First-principles data

When Ca3Sn4Se7 [R3] is calculated with r2SCAN+rVV10, the crystal density is 5.09 g/cc, the ΔE vs. competing phases is 55 meV per atom and the cohesive energy per atom is 4.04 eV atom⁻¹.

We ran r²SCAN on LuYO$_{2}$Cl$_{2}$ [P4mm] and found that its total magnetic moment per atom is 0.00 Bohr magnetons per atom.

We ran r2SCAN+rVV10 on the (102) surface of LaCrSe$_{3}$ [Pnma] (remark: may be polar) and found that its specific surface energy is 0.96 J m-2.

We ran r2SCAN hyperfine tensor on NV⁻ in 3C-SiC with back C at (−0.8, −0.8, 0)% strain and found that its anisotropic component b of the hyperfine interaction with ¹³C at C1 is 31.9 MHz.

We ran r2SCAN+rVV10 on the (11-20) surface of NaPd3H2 [P-3m1] (another cut) (remark: perhaps lowered by a distortion) and found that its specific surface energy is 0.96 J m-2.

When the (331) surface of Nd2Ti2O7 [Fd-3m] (another cut) is calculated with r²SCAN, the specific surface energy is 1.16 J m-2.

When the (110) surface of TiFeOsSi [F$\bar{4}$3m] (no spin) is calculated with r²SCAN, the E$_{vac}$ − E$_{F}$ is 4.49 eV.

We ran r2SCAN+D4 on germanium(IV) sulfate [P$\bar{3}$] and found that its formation energy from the elements is -1.43 eV atom⁻¹.

We ran our DFT code (PBEsol) on Si: silicon with 1 B added and 3 Si removed, in charge state −1, structure 7b64a4 and found that its energy relative to the initial configuration is -0.89 eV.

When BaCa$_{2}$Te$_{3}$ [I4/mmm] is calculated with HSE06, the computed bandgap energy is 2.20 eV.

We ran HSE06 on RbPb$_{2}$F$_{5}$ [I4/mcm] and found that its computed bandgap energy is 5.25 eV.

We ran r2SCAN+rVV10 on Mo$_{2}$Zn$_{3}$B$_{2}$ [Cmmm] and found that its atomic volume is 11.7 Å³/atom.

We ran r²SCAN on LaRh6P4 [P-6] and found that its formation energy from the elements is -0.94 eV atom⁻¹.

When cubic perovskite barium zirconate is calculated with r²SCAN, the total magnetic moment per atom is 0.00 Bohr magnetons per atom.

We ran r²SCAN on the (001) surface of NaIr$_{2}$As$_{2}$ [I4/mmm] and found that its specific surface energy is 0.22 J m-2.

We ran VASP (PBEsol with hybrid band edges) on the 4H polytype of SiC containing 10^19.95 Al dopant atoms/cm³ after growth at 1900 °C with anion share 1 (remark: in holes, at the solubility limit) and found that its log10 doping limit (cm⁻³) is 17.52.